crystal	system	theory	remark	log10 of the uptake rate on oxidised W over that on SiOCH at 350 °C
amorphous WO3 with 4.1 OH per nm² (a model of tungsten's native oxide) versus methylated amorphous SiO2 (a model of SiOCH), with 2.8 Si-CH3 and 1.4 OH per nm²	initial uptake of bis(ethylcyclopentadienyl)ruthenium after the inhibitor butylphosphonic acid (100 Pa; a layer with a one-molecule gap in each cell wherever it stays, which leaves SiOCH with none), at 10 Pa precursor	transition-state theory on optB88-vdW//r²SCAN+rVV10 (no better than guessing on published processes)	r2SCAN+rVV10 missed its lab check on sticking probabilities; first steps on ideal surfaces, not a film's selectivity; one patch of a glass that a learned potential made; the slab may have a lower form; this approach missed its lab check on selectivity; uptake on SiOCH may be too high; uptake on oxidised W is rough	10.6